{"compound": "h-BN", "space_group": "P63/mmc", "system": "O–Al complex (O_{N}–Al_{B}), at the measured lattice, charge 0, spin 1/2, about Cs symmetry, nucleus: N with 3 B at 1.44 to 1.47 Å, 1.47 Å from the atom with the most spin, mean of 2 alike", "method": "HSE06", "¹⁴N principal hyperfine coupling constant (smallest in magnitude) [MHz]": 7.78, "¹⁴N principal hyperfine coupling constant (middle by magnitude) [MHz]": 8.09, "¹⁴N hyperfine A-tensor eigenvalue with the largest absolute value [MHz]": 16.2, "core spin-polarisation contribution to the ¹⁴N Fermi contact term [MHz]": -2.28}
{"compound": "aluminum nitride AlN", "system": "vacancy–Mg complex (Va_{N}–Mg_{Al}), charge +1, spin 1/2, about Cs symmetry, nucleus: N with 4 Al at 1.84 to 1.92 Å, 1.84 Å from the atom with the most spin, mean of 2 alike", "method": "HSE06", "¹⁴N principal hyperfine coupling constant (smallest in magnitude) [MHz]": 3.34, "¹⁴N principal hyperfine coupling constant (middle by magnitude) [MHz]": 3.37, "¹⁴N hyperfine A-tensor eigenvalue with the largest absolute value [MHz]": 7.16, "core spin-polarisation contribution to the ¹⁴N Fermi contact term [MHz]": -1.09}
{"compound": "A-type La2O3", "system": "N–N complex (N_{O}–N_{O}), charge +2, spin 1, on the O site with 6 La at a mean 2.73 Å and the O site with 4 La at a mean 2.39 Å, about Cs symmetry, nucleus: N with 1 N at 1.26 Å and 3 La at 2.46 to 2.61 Å, part of the defect, 1.26 Å from the atom with the most spin", "method": "HSE06", "¹⁴N principal hyperfine coupling constant (smallest in magnitude) [MHz]": -12.6, "¹⁴N principal hyperfine coupling constant (middle by magnitude) [MHz]": 17.2, "¹⁴N hyperfine A-tensor eigenvalue with the largest absolute value [MHz]": 20.7, "core spin-polarisation contribution to the ¹⁴N Fermi contact term [MHz]": -20.4}
{"compound": "wurtzite GaN", "space_group": "P63mc", "system": "Fe on Ga's site next to Sn on Ga's site, charge +1, spin 5/2, about Cs symmetry, nucleus: N with 2 Ga at 1.96 Å, 1 Fe at 1.99 Å and 1 Sn at 2.04 Å, 1.99 Å from the atom with the most spin", "method": "HSE06", "¹⁴N principal hyperfine coupling constant (smallest in magnitude) [MHz]": 4.24, "¹⁴N principal hyperfine coupling constant (middle by magnitude) [MHz]": 4.44, "¹⁴N hyperfine A-tensor eigenvalue with the largest absolute value [MHz]": 7.24, "core spin-polarisation contribution to the ¹⁴N Fermi contact term [MHz]": -1.26}
{"compound": "cubic C", "space_group": "Fd-3m", "system": "N–Mg complex (N_{C}–Mg_{C}), charge +1, spin 1, about C3v symmetry, nucleus: N with 3 C at 1.49 Å and 1 Mg at 1.80 Å, part of the defect, 3.02 Å from the atom with the most spin", "method": "HSE06", "¹⁴N principal hyperfine coupling constant (smallest in magnitude) [MHz]": -1.73, "¹⁴N principal hyperfine coupling constant (middle by magnitude) [MHz]": -1.73, "¹⁴N hyperfine A-tensor eigenvalue with the largest absolute value [MHz]": -1.78, "core spin-polarisation contribution to the ¹⁴N Fermi contact term [MHz]": -0.03}
{"compound": "hafnium zirconium oxide HfZrO4", "space_group": "Pc", "system": "Y–N complex (Y_{Zr}–N_{O}), polar orthorhombic phase, Hf and Zr in alternate (001) planes, charge +3, spin 1/2, on the O site with 1 Hf and 2 Zr at a mean 2.11 Å, about C1 symmetry, nucleus: N with 2 O at 1.33 to 1.35 Å, 2 Hf at 2.25 to 2.72 Å and 1 Y at 2.35 Å, part of the defect and with the most spin", "method": "HSE06", "¹⁴N principal hyperfine coupling constant (smallest in magnitude) [MHz]": -2.81, "¹⁴N principal hyperfine coupling constant (middle by magnitude) [MHz]": -4.39, "¹⁴N hyperfine A-tensor eigenvalue with the largest absolute value [MHz]": 99.2, "core spin-polarisation contribution to the ¹⁴N Fermi contact term [MHz]": -33.6}
{"compound": "beta-Si3N4", "space_group": "P63/m", "system": "interstitial Rh, charge +2, spin 1/2, about Ci symmetry, nucleus: N with 3 Si at 1.78 to 1.80 Å and 1 Rh at 2.29 Å, 2.29 Å from the atom with the most spin, mean of 2 alike, the higher in isotropic coupling's size of 2 such", "method": "HSE06", "¹⁴N principal hyperfine coupling constant (smallest in magnitude) [MHz]": 2.77, "¹⁴N principal hyperfine coupling constant (middle by magnitude) [MHz]": 2.87, "¹⁴N hyperfine A-tensor eigenvalue with the largest absolute value [MHz]": 4.39, "core spin-polarisation contribution to the ¹⁴N Fermi contact term [MHz]": -0.12}
{"compound": "theta-Al2O3", "space_group": "C2/m", "system": "vacancy–N complex (Va_{Al}–N_{O}), charge -2, spin 1, on the Al site with 4 O at a mean 1.77 Å and the O site with 3 Al at a mean 1.83 Å, about Cs symmetry, nucleus: N with 2 Al at 1.93 Å, part of the defect and with the most spin", "method": "HSE06", "¹⁴N principal hyperfine coupling constant (smallest in magnitude) [MHz]": -15.9, "¹⁴N principal hyperfine coupling constant (middle by magnitude) [MHz]": 46.5, "¹⁴N hyperfine A-tensor eigenvalue with the largest absolute value [MHz]": 49.3, "core spin-polarisation contribution to the ¹⁴N Fermi contact term [MHz]": -41.9}